First-principles data

- LaIrSn2 [Cmcm]: r2SCAN magnitude of e²qQ/h at the Ir site 41.5 MHz, highest ν_NQR(Ir) 20.8 MHz
- Ca2Cu3AuAs4 [P-4m2]: r2SCAN magnitude of e²qQ/h at the Au site 37.2 MHz, highest ν_NQR(Au) 18.6 MHz